compound & space group & system & functional & remark & result \\
\hline
Rh3IrAl4 & P4/mmm & +2% biaxial strain in the (110) plane & HSE06 hybrid DFT & - & mean density of states in a window of roughly ±0.2 eV centred on E_F 0.174 states/eV per atom; strain energy 13.34 meV atom⁻¹; average in-plane stress (σ_xx + σ_yy)/2 (tensile > 0) 7.718 GPa \\
YPdSn2 & P4/nmm & - & DFT (PBEsol) & - & mean density of states in a window of roughly ±0.2 eV centred on E_F 0.525 states/eV per atom \\
Cu5AgRu2 & P3m1 & uniaxially strained by -1.5% along [0001] & MS-B86bl & - & mean density of states in a window of roughly ±0.2 eV centred on E_F 0.764 states/eV per atom; strain energy 2.876 meV atom⁻¹; σ (uniaxial, tension positive) -3.796 GPa \\
Cs5KBi2 & P-6m2 & - & LAK & - & mean density of states in a window of roughly ±0.2 eV centred on E_F 0.361 states/eV per atom \\
MgCoCu2B & P4/mmm & - & PBEsol+SOC & - & mean density of states in a window of roughly ±0.2 eV centred on E_F 0.628 states/eV per atom \\
IrRu9 & P-6m2 & - & BEEF-vdW & - & mean density of states in a window of roughly ±0.2 eV centred on E_F 0.881 states/eV per atom \\
Ga2NbV2 & P4/mbm & uniaxially strained by -0.8% along [110] & r²SCAN+SOC & - & mean density of states in a window of roughly ±0.2 eV centred on E_F 0.470 states/eV per atom \\
PdCo2Si2 & P4/mbm & biaxial ε_∥ = +2.4%, (100) plane & WC & - & mean density of states in a window of roughly ±0.2 eV centred on E_F 0.574 states/eV per atom \\
B11 TiAu & P4/nmm & +0.8% uniaxial strain along [001] & DFT-LDA & - & mean density of states in a window of roughly ±0.2 eV centred on E_F 0.497 states/eV per atom; ⟨v_F⟩ 4.118 10⁵ m/s; strain energy 0.321 meV atom⁻¹; σ (uniaxial, tension positive) 0.962 GPa \\
Sr2ZrNi3Sb4 & P-4m2 & - & HSE06 hybrid DFT & - & mean density of states in a window of roughly ±0.2 eV centred on E_F 0.350 states/eV per atom \\
MgHf4N5 & I4/m & - & r2SCAN meta-GGA & - & mean density of states in a window of roughly ±0.2 eV centred on E_F 0.199 states/eV per atom \\
B27 TiSi & - & - & WC & - & mean density of states in a window of roughly ±0.2 eV centred on E_F 0.311 states/eV per atom \\
Mo2V3Nb2 & R-3m & - & HSE12s & doubtful: this method may have relaxed the cell to another structure than the given one & mean density of states in a window of roughly ±0.2 eV centred on E_F 0.890 states/eV per atom \\
A15 SnV3 & Pm-3n & - & HSE06 hybrid DFT & - & mean density of states in a window of roughly ±0.2 eV centred on E_F 0.806 states/eV per atom \\
Cu4Sc3 & I4/mmm & biaxial ε_∥ = -0.8%, (001) plane & DFT (PBEsol) & - & mean density of states in a window of roughly ±0.2 eV centred on E_F 0.736 states/eV per atom; spin polarization near E_F 32.35 %; maximum site-projected spin moment 0.188 μ_B; strain energy 0.696 meV atom⁻¹; average in-plane stress (σ_xx + σ_yy)/2 (tensile > 0) -0.971 GPa \\
MoReNb4 & Cmmm & at 6 gigapascals & DFT-LDA & - & mean density of states in a window of roughly ±0.2 eV centred on E_F 0.558 states/eV per atom \\
ScGe2 & Cmcm & +1.12% shear strain between [100] and [001] & rSCAN & - & mean density of states in a window of roughly ±0.2 eV centred on E_F 0.379 states/eV per atom \\
Cu3CeB2 & P6/mmm & - & SOGGA & - & mean density of states in a window of roughly ±0.2 eV centred on E_F 0.975 states/eV per atom \\
YMg4La3 & P4/mmm & - & DFT (PBEsol) & doubtful & mean density of states in a window of roughly ±0.2 eV centred on E_F 1.020 states/eV per atom \\
CuPd2Hf & P4/mmm & - & DFT (PBEsol) & - & mean density of states in a window of roughly ±0.2 eV centred on E_F 0.311 states/eV per atom; ⟨v_F⟩ 6.203 10⁵ m/s; energy per atom referenced to the I4/mmm structure 84.64 meV atom⁻¹ \\
AgTiHfMg & P4mm & - & r2SCAN meta-GGA & - & mean density of states in a window of roughly ±0.2 eV centred on E_F 0.456 states/eV per atom; ⟨v_F⟩ 4.090 10⁵ m/s \\
CuNi6Pt & P4/mmm & - & r²SCAN+rVV10 & - & mean density of states in a window of roughly ±0.2 eV centred on E_F 0.938 states/eV per atom; spin polarization near E_F -67.06 %; maximum site-projected spin moment 0.770 μ_B \\
L12 Al3U & - & under uniaxial strain of +2.25% in the [001] direction, other dimensions fixed & r2SCAN meta-GGA & not the ground state & mean density of states in a window of roughly ±0.2 eV centred on E_F 0.648 states/eV per atom; spin polarization near E_F 37.38 %; maximum site-projected spin moment 2.253 μ_B; strain energy 4.996 meV atom⁻¹; σ (uniaxial, tension positive) 3.630 GPa \\
Ga3Zn3Hf & R-3m & - & v2-sregTM & - & mean density of states in a window of roughly ±0.2 eV centred on E_F 0.275 states/eV per atom \\